crystal, space group, method, hole mass (harmonic mean over directions) [m_e]
Sr₂Au₂AsPO₈, Amm2, M11-L, 1.595